First-principles data

hexagonal lanthanum oxide, complex formed by a Hf-for-La substitution and an Y-for-La substitution (Hf_La–Y_La), charge 0, spin 1/2, about C1 symmetry, nucleus: La with 7 O at 2.34 to 2.67 Å, 6.59 Å from the atom with the most spin; DD-PBE0 on HSE06 geometries (remark: the isotropic part lacks core polarization); isotropic ¹³⁹La hyperfine coupling a: 19.3 MHz; axial ¹³⁹La hyperfine coupling b (A∥ = a + 2b): -0.46 MHz